Calculated properties

Crystal	Space group	System	Method	Remark	Mean outward shift of the defect site's first shell of neighbours [Å]	Largest shift of a host atom [Å]
CsLaSTe	No. 160	neutral vacant Te site, calculated in a cell of 28 atoms	r2SCAN	-	0.089	0.098
AlB5P5As	Pm	neutral P vacancy (site 3 of 5), 24-atom cell	r2SCAN	doubtful: the cell, or its vacuum, may be too small for this result	0.761	0.927
ordered Ga₀.₂₅Al₀.₇₅As	No. 156	neutral vacant Al site (site 6 of 6), calculated in a cell of 64 atoms	r2SCAN	-	-0.004	0.033
Ba₇OSb₄	No. 12	neutral vacant Sb site (8-fold site), calculated in a cell of 36 atoms	r2SCAN	-	0.062	0.286